Calculated properties

Formula & Space group & Case & Functional & Remark & Result \\
\hline
TiHf$_3$C$_4$ (110) & P4/mmm & 11.4 Å thick film & PBEsol & - & calculated bandgap energy 0.0 eV \\
NbYO$_4$ (010) & Imm2 & 13.2 Å thick film & PET-OMat-S (machine-learned potential) & - & surface energy 0.8 J/m² \\
Sn$_2$InPd (11$\bar{2}$0) & P$\bar{3}$m1 & 6.7 Å thick film & PBEsol & - & surface energy 0.8 J/m² \\
SnCdAs$_2$ (11$\bar{2}$0) & R$\bar{3}$m & 8.0 Å thick film & rSCAN & doubtful: it includes the strain energy of another functional's geometry & surface energy 0.5 J/m² \\
ZrHf$_3$N$_4$Cl$_4$ & Cm & sheet, 2-layer slab & PBE+D3(BJ) & - & EA 4.4 eV \\
monoclinic CaC$_2$-II (010) & - & 6.1 Å thick film & PBEsol & - & surface energy 1.0 J/m² \\
orthorhombic tridymite (SiO$_2$) & C222$_1$ & (110) surface, 8.7 Å thick film & PBEsol & - & mean nearest-neighbour distance 1.620 Å; film thickness measured between the outermost atomic centers 5.430 Å; shortest interatomic distance 1.594 Å \\
WMg$_2$CaO$_6$ & P2$_1$/c & - & WC & doubtful: it includes the strain energy of another functional's geometry & formation energy from the elements -2.6 eV per atom \\